Computed values

With PBEsol, we obtain for orthorhombic CuK2N6O12Pb (#69) (remark: doubtful) a density of states within about 0.4 eV of the Fermi energy of 0.169 states/eV per atom.
Calculations on the (110) surface of cubic BAs (F-43m) (22.0 Å film) with HSE06@PBE yield a valence band maximum below the vacuum level of 5.41 eV.